crystal; space group; case; functional; remark; result
clean RuAl(110); -; "Al atom (in C2H6Al; bonded to 2 C, and to 2 Ru of the surface) of reacted AlHMe2 (split into C2H6Al (on Ru) and H (on Ru)), adsorbed at a surface density of 1.00 × 10¹⁴ per cm²"; r2SCAN ΔSCF on r2SCAN+rVV10 geometries; "not checked against measurements; other products may be lower"; "core-level Al 2p3/2 binding-energy shift (relative to Al bonded to H and 2 C in gaseous AlHMe2, after adding the adsorbate-free surface's work function) -2.42 eV; initial-state part of the Al 2p3/2 shift (relative to Al bonded to H and 2 C in gaseous AlHMe2, after adding the adsorbate-free surface's work function) 0.84 eV; final-state (screening) part of the Al 2p3/2 shift (relative to Al bonded to H and 2 C in gaseous AlHMe2, after adding the adsorbate-free surface's work function) -3.26 eV"
vapor-phase elimination of atomic Cl from HfCl₄ to give HfCl₃; -; -; r2SCAN-D4//ωB97X-D3(BJ); not checked against measurements; BDE(0 K) 5.24 eV
the gas-phase ion-pair formation e⁻ + CHF2CF2CHF2 → CHF2CF2CF2⁺ + H⁻ + e⁻; -; parent molecule: 1,1,2,2,3,3-hexafluoropropane; B2GP-PLYP-D3(BJ)//ωB97X-D3(BJ); not checked against measurements; thermochemical threshold E_th(0 K) 12.67 eV
dissociation of adsorbed SiCl₂I into adsorbed SiClI and Cl on the Ni/Si-terminated NiSi(111) surface; -; -; RPBE//rev-vdW-DF2; -; E_a from the adsorbed reactant 0.26 eV
gaseous IrO(OH)2⁺; -; singlet, cation of: dihydroxooxoiridium; r2SCAN-D4//ωB97X-D3(BJ); -; singlet–triplet electronic energy gap (E_T − E_S) 0.23 eV
amorphous In-Ga-Zn oxide (In:Ga:Zn = 1:3:2); -; "O atom (neighbours Ga at 1.96 Å (which has 5 O), Zn at 1.97 Å (4 O), Zn at 1.98 Å (5 O), Zn at 2.06 Å (4 O); 3.55 Å from the defect) at an O vacancy (charge 0; the missing O was bonded to 1 In, 1 Ga and 2 Zn; nearest metals Ga at 1.4 Å, Zn at 1.4 Å, In at 2.5 Å, Zn at 2.7 Å and Zn at 3.4 Å)"; LAK ΔSCF on r2SCAN geometries; "not checked against measurements; a learned potential made the glass"; O 1s BE shift vs. mean O BE of the defect-free film -0.61 eV
the gas-phase dissociation PhNHMe → C7H8N (SMILES C[N]c1ccccc1) + H; -; parent molecule: N-methylaniline; PBE0-D3(BJ)//ωB97X-D3(BJ); not checked against measurements; BDE(0 K) 3.65 eV
vacancy of O at the head-to-tail 90° domain wall on (101) in tetragonal PbTiO3; -; charge state +2, defect at fractional coordinates (0.5, 0, 0.5) of the nonpolar parent cell, one defect per 89 Å² of domain wall; PBEsol on r2SCAN+rVV10 geometries; "not checked against measurements; the periodic cell distorts the wall's potential step; uncorrected for its images' field, which can attract the wall; a lower bound"; "highest overall energy barrier for domain-wall motion past the defect in the easier direction 0.276 eV; overall activation energy for the domain wall to cross the defect, harder direction 0.362 eV"
C interstitial solute at the 64° (8 9̄ 1 12)/(3 2 5̄ 1̄8) asymmetric GB in hcp-Ru; -; ML-potential energy ranking 2 of 106 (1 = lowest energy), solute loading 0.8 atoms per nm²; RPBE; not checked against measurements; segregation energy E_seg, referenced to the lowest-energy site in bulk Ru (negative means segregation is favorable) -1.28 eV
m-hafnium dioxide; -; point defect Liᵢ, net spin moment: 0 μB for charge +1, 1 μB for charge 0; HSE; "one charge is never the lowest (negative U); the host also self-traps holes; such values missed their lab check"; emission FWHM at 0 K for hole capture in charge state 0 0.53 eV
amorphous In-Ga-Zn-O (In:Ga:Zn = 5:1:6); -; "O atom (bonded to 1 In and 3 Zn; 2.64 Å from the defect) at an O vacancy holding two H (charge 0; as two H on metals; the missing O was bonded to 1 In and 3 Zn; nearest metals Zn at 1.9 Å, Zn at 1.9 Å, In at 2.1 Å, Zn at 2.2 Å and In at 3.6 Å)"; r²SCAN; "not checked against measurements; a learned potential made the glass; with the core hole its sign may differ"; "initial-state oxygen 1s core-electron binding energy minus its mean value in the film without defects 0.07 eV; initial-state ΔBE(O 1s) vs. the same atom without the defect 0.13 eV"
gas-phase abstraction from Al(C₂H₅)₃ by CH₃ to form Al(C₂H₄)(C₂H₅)₂ and CH₄; -; -; PW6B95-D3(BJ)//ωB97X-D3(BJ); the same calculation in ωB97M-V missed its lab check on activation energies; 298 K activation enthalpy for the doublet channel measured from the separated-reactant asymptote 27.1 kJ/mol
Si(SiH₃)₃-H + HCl (Si-H cleavage in water, Si cluster model); -; adduct-free direct pathway, 1 M etchant as a preformed complex, 3 added explicit waters; ωB97M-V/C-PCM//B3LYP-D4; "this method missed its lab check; the change with temperature is unreliable"; log10(k_Eyring/s⁻¹) per bond at 80 °C with 1 mol/L pre-associated etchant -4.0
reduced-density amorphous InGaZnO₄ (ρ = 5.24 g cm⁻³); -; "O atom (neighbours Ga at 1.85 Å (which has 4 O), Zn at 1.94 Å (4 O), In at 2.15 Å (4 O); 2.47 Å from the defect) at an O vacancy (charge +2; the missing O was bonded to 1 In, 1 Ga and 1 Zn; nearest metals In at 2.3 Å, Zn at 2.4 Å, Ga at 2.8 Å, In at 3.1 Å and Ga at 3.4 Å), 1 eV line broadening, absolute energy scale set by the measured peak of ZnO"; LAK with a full core hole on r2SCAN geometries; "not checked against measurements; a learned potential made the glass"; "X-ray absorption cross-section σ at O K-edge peak 1 of 4 0.89 Mb; cross section at the 2nd of 4 maxima in the O K-edge NEXAFS 0.76 Mb; O K-edge XANES intensity at the top of peak 3 of 4 (as a cross section) 0.81 Mb; O K-edge absorption cross section at the 4th of 4 peaks 0.43 Mb"
pristine W(110); -; "Ga atom (in C4H10Ga; bonded to 2 C, and to 4 W of the surface) of reacted GaEt3 (split into C4H10Ga (on W) and C2H5 (on W)), adsorbed at a surface density of 0.88 × 10¹⁴ per cm²"; r2SCAN ΔSCF on r2SCAN+rVV10 geometries; "its lab check passed, but had no case like this; its calibration, in a metal, may not carry over; other products may be lower"; Ga 2p3/2 binding energy (referenced to the Fermi level, calibrated to one measured line) 1116.07 eV
zb-Al₀.₇₅Sc₀.₂₅N:Hf with Hf on 18.8% of cation sites and compensating cation vacancies on 6.25%; -; cell and ions relaxed to zero stress, single Al₂₄Sc₁₂Hf₉N₄₈ SQS cell; HSE06 on r2SCAN+rVV10 geometries; this method missed its lab check; calculated E_gap (counting any defect levels) 2.6 eV
the gas-phase reaction HfCpCl3 + Si(CH3)(OSiH3)3 → Hf(CH3)CpCl2 + SiCl(OSiH3)3; -; "second reactant: a molecular model of a methyl; surface modeled: a low-k organosilicate"; transition-state theory with Eckart tunneling on ωB97M-V//ωB97X-D3(BJ); "not checked against measurements; another of the model's groups binds in the highest saddle, which may lie too low"; "log10 k_HPL at 100 °C (k in cm³/molecule/s) -39.8; log10 k_HPL at 200 °C (k in cm³/molecule/s) -35.3; log10 k_HPL at 300 °C (k in cm³/molecule/s) -32.2; log10 k_HPL at 400 °C (k in cm³/molecule/s) -30.1"
amorphous In-Ga oxide (In:Ga = 2:1); -; "O atom (bonded to 2 In and 2 Ga; 2.91 Å from the defect) at interstitial H (charge +1; as a hydroxyl; nearest metals Ga at 2.5 Å, Ga at 2.6 Å, Ga at 2.6 Å, In at 2.8 Å and In at 2.9 Å)"; r²SCAN; "such values missed their lab check; a learned potential made the glass"; "¹⁷O C_Q -2.33 MHz; η_Q 0.34"
wurtzite AlN co-doped with Ca (8.33% of cation sites) and Ti (8.33% of cation sites); -; (0001)-oriented film at +2% biaxial strain, single Al₄₀Ca₄Ti₄N₄₈ special quasirandom structure, monodomain; r2SCAN+rVV10; not checked against measurements; "piezoelectric modulus e33 2.18 C/m2; piezoelectric modulus e31 -0.45 C/m2; piezoelectric modulus e15 -0.18 C/m2; clamped-film piezoelectric coefficient e31,f -1.45 C/m2"
gas-phase reaction Hf(OMe)4(py) → Hf(OMe)4 + pyridine; -; py: pyridine; CCSD(T)//PBE0-D3(BJ); not checked against measurements; bond dissociation enthalpy at 298 K 66.8 kJ/mol
ScBr₃ + AlH₃ → ScHBr₂ + AlH₂Br (gas-phase ligand exchange); -; -; ωB97X-D3(BJ); -; "length of the newly formed Sc–H bond in the first product 1.78 Å; BO_Mayer(Sc–H) of the new bond in product 1 0.97; Hirshfeld partial charge on the Sc atom of the first product 0.65 e; Al-Br distance (new bond, second product) 2.25 Å; Al-Br Mayer BO (bond formed, product 2) 1.18; Hirshfeld atomic charge of Al in the second reaction product 0.49 e"
alpha-quartz silicon dioxide; -; point defect Cuᵢ, charge +2, spin 1/2, about C1 symmetry, nucleus: Si with 4 O at 1.57 to 1.69 Å, 2.76 Å from the atom with the most spin, the higher in isotropic coupling's size of 2 such; HSE; the isotropic part lacks core polarization; "eigenvalue of A(²⁹Si) closest to zero 2.87 MHz; intermediate-magnitude principal value of the ²⁹Si hyperfine tensor 3.99 MHz; ²⁹Si A-tensor eigenvalue of greatest magnitude 4.77 MHz"
Si(001)-2×1 with H background coverage around the reaction site and one P surface atom at the nearest like site not bonded to that site; -; reaction Ge2H6(g) → GeH3* + GeH3* (dissociative adsorption) at the two atoms of one dimer (bare Si and bare Si), no H bonded to P, surface unit cell of 2.36 nm²; r2SCAN+rVV10; not checked against measurements; "E_ads before reaction (negative = bound) -0.55 eV; energy of the product relative to the separated reactants -2.70 eV"
InP:C (F-43m, N_C = 6.1×10²⁰ cm⁻³, 3.12% of In sites); -; periodic array of neutral dopants, at the undoped r2SCAN+rVV10 lattice, site symmetry 3m, no spin-orbit coupling; LAK on r2SCAN geometries; "not checked against measurements; another form is close in energy, and other methods may prefer it; the conduction band edge is ill-defined"; "change in energy on doping of the lowest minority-spin level arising from the splitting of the conduction band edge -0.383 eV; spectral weight of the lowest level of the split conduction band edge (minority spin) 34 %; doping-induced energy shift of the second-lowest CBM sublevel, minority spin -0.194 eV; host CBM character of the second-lowest CBM-derived minority-spin level 28 %; shift on doping of the third-lowest level into which the conduction band edge splits (minority spin) 0.394 eV; spectral weight of the third-lowest level into which the conduction band edge splits (minority spin) 30 %"
the aqueous cleavage of the Ge-O bond of Ge(OH)3-OH by H2O2 (keeping its O-O bond); -; 3 further explicit waters, etchant at 1 mol/L, associative path; r2SCAN-D4/SMD//B3LYP-D4; "this method missed its lab check; in ωB97M-V/SMD it lies below a neighboring minimum, so is no barrier from that side"; Gibbs free energy of the second transition state (H transfer) relative to the separated reactants at 25 °C 28.2 kJ/mol
β-Si3N4(0001) with 6.0 OH and 6.0 NH per nm², carrying the product of Ru(dmbd)(CO)3 → Ru(dmbd)(CO)2* + CO; -; reaction Ru(dmbd)(CO)2* + H2 → RuH(CO)2(dmbd·H)*, lateral cell area: 1.50 nm²; r2SCAN+rVV10; "not checked against measurements; a lower path may exist; the saddle may be that of another motion; the slab has a lower form"; "barrier height measured from the adsorbed state 0.88 eV; energy of the transition state with respect to the separated reactants 0.80 eV"
niobium metal (Nb); Im3̄m; freestanding nanowire (growth direction [100], diameter 0.65 nm), periodic cell containing 6 atoms; r²SCAN; -; "fraction of bulk bonds broken in the ideal cut (bond cutoff 3.45 Å) 43 %; ratio of undercoordinated to total atoms N_uc/N_tot for the ideal bulk truncation 100 %"
aqueous cleavage of the B-N bond of B(OH)2-NHBH2 (a cluster model of boron nitride) by H3PO4; -; 3 additional explicit water molecules, 1 M etchant, associative mechanism; ωB97M-V/C-PCM//B3LYP-D4; "this method missed its lab check; the change with temperature is unreliable"; "log₁₀(k_TST/s⁻¹) per bond (80 °C, [etchant] = 1 M) -3.5; log₁₀(k_TST/s⁻¹) per bond (160 °C, [etchant] = 1 M) -2.4"
subsurface interstitial O under the Al/Sc-terminated Al3Sc(111) surface; -; 1.1 O atoms/nm², most stable site 2.15 to 4.3 Å deep; r2SCAN+rVV10 on rescaled rev-vdW-DF2 geometries; the same calculation in rev-vdW-DF2 missed its lab check on pure metals; "oxygen absorption energy from H₂O gas with release of H₂ gas (positive = endothermic) -0.83 eV; energy relative to adsorbed O 1.53 eV"
OH⁺ + IrCl + 2e⁻ fragmentation channel of gas-phase IrCl(OH) under electron impact; -; -; CCSD(T)//ωB97X-D3(BJ); not checked against measurements; thermochemical threshold E_th(0 K) 16.79 eV
gas-phase reaction PtI2 → PtI + I; -; -; RPBE//PBE0-D3(BJ); "not checked against measurements; spin-orbit coupling is treated only roughly"; enthalpy of reaction at 298 K 235.3 kJ/mol
amorphous In-Zn oxide (In:Zn = 1:3); -; "In atom (bonded to 5 O; 2.78 Å from the defect) at an O vacancy holding two H (charge 0; as two H on metals; the missing O was bonded to 3 In and 1 Zn; nearest metals In at 2.1 Å, Zn at 2.1 Å, In at 2.2 Å, In at 2.6 Å and Zn at 2.9 Å)"; LAK on r2SCAN geometries; "such values missed their lab check, which had only other elements; a learned potential made the glass"; QCC C_Q for In-115 202 MHz